DFT results

C2H7N3O2 (P-1, no. 2), -1.2% equibiaxial strain in (010) by rVV10 (remark: doubtful) -> hole mass (harmonic mean over directions) 3.558 m_e
SnAgPd2 (P4/mmm, no. 123) by PBEsol+SOC -> calculated band gap 0.00 eV
Sr3MnN3 (P63/m), spins ferromagnetic by hybrid DFT (HSE06) -> largest spin moment on one atom 1.831 μB
GaAlAs2 (P-4m2), +1.8% shear strain between [100] and [001] by AM05 -> hole mass (harmonic mean over directions) 0.164 m_e, energy relative to the unstrained cell 1.230 meV/atom, shear stress 0.956 GPa
CuMg7O8 (R-3m, no. 166), under 10 GPa pressure by DFT (PBEsol) -> volume 8.8 Å³/atom
Hg2CsP (I41/amd, no. 141) by MACE-MPA-0 (machine-learned potential) (remark: doubtful: it relaxed to a cell whose proportions differ from the given one's by over 8%) -> lowest optical phonon at the zone centre (negative if imaginary) -129.0 cm⁻¹
In4Ni3Pt2 (P3m1, no. 156) by DFT (r2SCAN) -> density 10.81 g/cm³, mean distance to the nearest neighbour 2.592 Å, lattice constant a 4.177 Å, lattice constant c 10.43 Å, mean distance from the In site to its first shell of neighbours 2.710 Å
Ni3GeSe4 (Amm2, no. 38) by DFT (r2SCAN) -> density 5.938 g/cm³, mean distance to the nearest neighbour 2.314 Å
Li4CaP2 (Cmmm, no. 65) by r2SCAN+D3(BJ) (remark: doubtful) -> lattice constant b 14.99 Å
Pd6SiSb (P4/mmm, no. 123), at the lattice parameters of Ni6SiSb by DFT (r2SCAN) -> density of states within about 0.2 eV of the Fermi level 0.235 states/eV per atom
Al2Ir (Fm-3m, no. 225) by DFT (r2SCAN) -> elastic constant C44 49.39 GPa, Poisson's ratio (Hill average) 0.364, longitudinal speed of sound in a polycrystal 5.125 km/s, transverse speed of sound in a polycrystal 2.366 km/s, elastic Debye temperature 310.6 K
Zn4SeSTe2 (Fmm2, no. 42) by hybrid DFT (HSE06) -> density 5.197 g/cm³, mean distance to the nearest neighbour 2.467 Å